{"compound": "(331)-oriented cubic Li₂CuSb surface", "space_group": "F4̄3m, No. 216", "method": "r2SCAN+rVV10", "remark": "may be polar", "specific surface energy [J/m²]": 0.7}
{"compound": "D03 Ta3W", "space_group": "Fm-3m", "system": "(331) surface", "method": "r2SCAN meta-GGA", "specific surface energy [J/m²]": 3.0}
{"compound": "(205̄)-oriented monoclinic Sb₃AsTe₆ surface", "space_group": "P2₁/m, No. 11", "method": "r2SCAN meta-GGA", "remark": "may be polar", "specific surface energy [J/m²]": 0.1}
{"compound": "Hf5Si3N", "space_group": "P63/mcm", "system": "(10-10) surface", "method": "r2SCAN meta-GGA", "specific surface energy [J/m²]": 2.2}
{"compound": "(121)-oriented tetragonal Ga₁₅SbTe₈Se₃₂ surface", "space_group": "I4̄, No. 82", "method": "r2SCAN meta-GGA", "specific surface energy [J/m²]": 0.3}
{"compound": "(1̄11)-oriented triclinic La₁₂Ga₂₀O₄₇Te surface", "space_group": "P1, No. 1", "method": "r2SCAN meta-GGA", "specific surface energy [J/m²]": 1.1}
{"compound": "(210)-oriented cubic Cd₃BeTe₄ surface", "space_group": "P4̄3m, No. 215", "method": "r2SCAN meta-GGA", "specific surface energy [J/m²]": 0.3}
{"compound": "Ti3InN", "space_group": "Pm-3m", "system": "(111) surface", "method": "r2SCAN+rVV10", "specific surface energy [J/m²]": 2.1}
{"compound": "(112̄)-oriented monoclinic KAgBiCl₅ surface", "space_group": "C2/c, No. 15", "method": "r2SCAN meta-GGA", "specific surface energy [J/m²]": 0.1}
{"compound": "LaRhO3", "space_group": "Pnma", "system": "(301) surface", "method": "r2SCAN meta-GGA", "remark": "may be polar", "specific surface energy [J/m²]": 1.6}
{"compound": "D022 TaNi3", "space_group": "I4/mmm", "system": "(001) surface, no spin", "method": "r2SCAN meta-GGA", "specific surface energy [J/m²]": 2.8}
{"compound": "(111)-oriented A15 chromium surface", "system": "spin polarization neglected", "method": "r2SCAN meta-GGA", "specific surface energy [J/m²]": 3.9, "measured": "Cr (Im-3m): mean surface energy 2.3 J/m² (solid at melting point)"}
{"compound": "(100)-oriented orthorhombic Y₃Ag₄Al₄ surface", "space_group": "Immm, No. 71", "method": "r2SCAN meta-GGA", "specific surface energy [J/m²]": 1.1}
{"compound": "Ba8PbZn15O24", "space_group": "Fmm2", "system": "(010) surface", "method": "r2SCAN meta-GGA", "specific surface energy [J/m²]": 0.9}
{"compound": "BiGeTe3", "space_group": "P-31m", "system": "(0001) surface", "method": "r2SCAN+D4", "specific surface energy [J/m²]": 0.1}
{"compound": "TaFe2B2", "space_group": "I4/mmm", "system": "(103) surface", "method": "r2SCAN meta-GGA", "specific surface energy [J/m²]": 3.0}
{"compound": "(100)-oriented cubic CuPd₅S₈ surface", "space_group": "F4̄3m, No. 216", "method": "r2SCAN meta-GGA", "specific surface energy [J/m²]": 0.6}
{"compound": "Cs2Ag2ZrTe4", "space_group": "C222", "system": "(010) surface", "method": "r2SCAN+rVV10", "specific surface energy [J/m²]": 0.3}
{"compound": "(013)-oriented orthorhombic sulfur dioxide surface", "space_group": "Aea2, No. 41", "method": "r2SCAN+rVV10", "remark": "may be polar", "specific surface energy [J/m²]": 0.3}
{"compound": "(201̄)-oriented monoclinic BiSc₃S₆ surface", "space_group": "P2₁/m, No. 11", "method": "r2SCAN+rVV10", "specific surface energy [J/m²]": 0.6}
{"compound": "(100)-oriented orthorhombic BeSiAs₂ surface", "space_group": "Pna2₁, No. 33", "method": "r2SCAN+rVV10", "specific surface energy [J/m²]": 1.0}
{"compound": "(011̄1)-oriented trigonal VCrGeC surface", "space_group": "P3̄m1, No. 164", "system": "spin polarization neglected", "method": "r2SCAN meta-GGA", "specific surface energy [J/m²]": 1.8}
{"compound": "(302̄)-oriented monoclinic C₆O₂N₄F₆ surface", "space_group": "P2₁/c, No. 14", "method": "r2SCAN+rVV10", "specific surface energy [J/m²]": 0.1}
{"compound": "BaPt2SnSb", "space_group": "P21/m", "system": "(100) surface", "method": "r2SCAN meta-GGA", "specific surface energy [J/m²]": 0.7}